DFT results

Task: estimate the r2SCAN+rVV10 result for the etch step (*N)2SiF2 + HF(g) + HF(g) → (*N)SiF3 + *NH + HF(g) (HF breaking the Si-N back bond, with a second HF as the proton's relay; once the site has reacted with 1 HF; the site also has a dative bond to *NH2) on (0001) surface of β-Si3N4 with 6.0 NH2 nm⁻² and 6.0 NH nm⁻² (1.50 nm² surface cell) (remark: not checked against measurements; a better way to the gas may need less).
Answer: energy to desorb the gaseous product 0.56 eV

Q: What does rev-vdW-DF2//r2SCAN+rVV10 give for the etch step (*Ge)(*GeH)GeF2 + HF(g) + H2O(g) → (*GeH)GeF3 + *GeH + H2O(g) (HF breaking the Ge-Ge back bond, with H2O as the proton's relay; once the site has reacted with 1 HF) on Ge(110), with one H on each top Ge atom (1.36 nm² cell) (remark: not checked against measurements; a better way to the gas may need less; other bonds change too)?
A: The E_des of the gaseous product is 0.31 eV.

Task: estimate the rev-vdW-DF2//r2SCAN+rVV10 result for the etch step *Al + *NH2 + HBr(g) → *Al-Br + NH3(g) (HBr turning NH2 into NH3; once the site has reacted with 1 HBr) on (10-10) face of AlN with one F adsorbed on each topmost Al site and one H on each topmost N site (0.93 nm² surface cell) (remark: not checked against measurements; includes a rearrangement after desorption; includes the relief of any strain from the step before; the reference surface relaxed to a lower form).
Answer: E_des of the gaseous product -1.93 eV

Q: What does HSE06-D3(BJ)//r2SCAN+rVV10 give for the ligand transfer F* + Hacac → acac* + HF, which hands acac to a top Li atom (originally bonded to 5 F) on LiF(100) (1.18 nm² cell) (remark: not checked against measurements; includes a rearrangement after desorption; other bonds change too; the ligand ends on another atom)?
A: The energy to desorb the gaseous product is -0.23 eV.

Q: What does HSE06-D3(BJ)//r2SCAN+rVV10 with a ωB97M-V cluster correction give for the etch step (*O)SiF3 + NF3(g) → *ONF2 + SiF4(g) (NF3 breaking the last Si-O back bond; once the site has reacted with 1 HF) on a-SiO2 surface at a coverage of 4.1 F nm⁻² (reacting Si initially has nearest neighbors F at 1.56, 1.57 and 1.57 Å and O at 1.61 Å and loses its bond to the one at 1.61 Å, 1.45 nm² cell) (remark: not checked against measurements; a better way to the gas may need less; one patch of a glass that a learned potential made; one site of one small amorphous model; the surface is metastable, as it has a lower form)?
A: The E_des of the gaseous product is 0.31 eV.

Q: What does r2SCAN+rVV10 give for the etch step *TiI + *I → TiI2(g) (the Ti is an adatom, and takes I from the terrace) on Ti(0001) + 3.4 I nm⁻² (terrace) (1.19 nm² surface cell) (remark: not checked against measurements; r2SCAN+rVV10's magnetism here may be an artefact; the open-shell product is less sure; the product is barely a minimum)?
A: The energy to desorb the gaseous product is 4.97 eV.

Q: What does rev-vdW-DF2//r2SCAN+rVV10 give for the reaction O-H* + O-SiH(NMe2)2* → (O)2SiH(NMe2)* + HNMe2 (later ligand exchange; following O-H* + SiH(NMe2)3 → O-SiH(NMe2)2* + HNMe2; the grafted Si is bonded to one O of the surface) on hydroxylated monoclinic HfO2(-111), with 2.3 terminal OH and 2.3 bridging OH per nm² (1.31 nm² cell) (remark: not checked against measurements; includes a rearrangement after desorption; other bonds change too; the by-product is still bonded)?
A: The energy of desorption of the volatile reaction product is -0.15 eV.

Task: estimate the rev-vdW-DF2//r2SCAN+rVV10 result for the etch step (*Ge)SiCl3 + *Si-Cl → *Ge-*Si + SiCl4(g), where the two that stay were already bonded before the step (SiCl4 leaving, with a neighbour's Cl; once the site has reacted with 2 Cl2; Ge in place of two of the site's Si neighbours) on Si(100)-(2×1):Cl with one Cl on each dimer atom (1.18 nm² surface cell) (remark: r2SCAN+rVV10 missed its lab check on desorption; a better way to the gas may need less; includes the strain of a crowded layer).
Answer: energy to desorb the gaseous product -0.06 eV

Q: What does r2SCAN+rVV10 give for the etch step *RuF3 + *F → RuF4(g) (the Ru is an adatom, and takes F from the terrace) on RuAl(110) with 4.0 F per nm² on its terrace (1.00 nm² surface cell) (remark: not checked against measurements; a structure isn't fully relaxed; r2SCAN+rVV10's magnetism here may be an artefact; the open-shell product is less sure)?
A: The product desorption energy, starting from its lowest-energy adsorption mode found is 5.58 eV.

Task: estimate the ωB97M-V//r2SCAN+rVV10 result for the reaction Zn(CH3)2(g) + H* → ZnCH3* + CH4(g) (exchange with a surface group; the molecule's C atom bonds to the surface group's H atom, and the rest of the molecule stays on the surface) at a surface P atom on H-capped InP(001)-2×2 (one H per dimer, 1.39 nm² cell) (remark: not checked against measurements).
Answer: desorption energy of the volatile product 0.18 eV

Task: estimate the HSE06-D3(BJ)//r2SCAN+rVV10 result for the reaction O-H* + Sb(NMe2)3 → O-Sb(NMe2)2* + HNMe2 (first ligand exchange) on hydroxyl-covered α-Al2O3(0001) surface bearing 15.3 bridging OH groups nm⁻² (1.37 nm² surface cell) (remark: not checked against measurements; includes a rearrangement after desorption).
Answer: desorption energy of the volatile product -0.46 eV